DFT results

| crystal | space group | theory | shear modulus [GPa] | Young's modulus [GPa] |
|---|---|---|---|---|
| SnCu$_{24}$Ba$_7$O$_{32}$ | No. 42 | r2SCAN+U | 37 | 95 |
| Fe$_4$Sm$_3$LaO$_{12}$ | No. 6 | r2SCAN+U | 86 | 224 |
| InMgAgSe$_3$ | No. 122 | r2SCAN+rVV10 | 14 | 38 |
| Al2TeSe | P-6m2 | r2SCAN+rVV10 | 17 | 43 |
| SrAcBi6 | P4/mmm | r2SCAN+rVV10 | 15 | 41 |
| Nb$_7$TiSi$_8$O$_{32}$ | No. 121 | r²SCAN | 97 | 254 |
| Mg$_3$Sc$_4$ | No. 139 | r2SCAN+rVV10 | 27 | 70 |
| beta-Ta2H | C222 | r²SCAN | 73 | 196 |
| Al$_2$Co$_3$B$_2$ | No. 65 | r2SCAN+rVV10 | 127 | 316 |
| NiScSi$_3$ | No. 65 | r2SCAN+rVV10 | 89 | 220 |
| Pd$_{12}$Mn$_3$Zr | No. 123 | r²SCAN | 63 | 167 |
| TlAuO2 | R-3m | r²SCAN | 19 | 53 |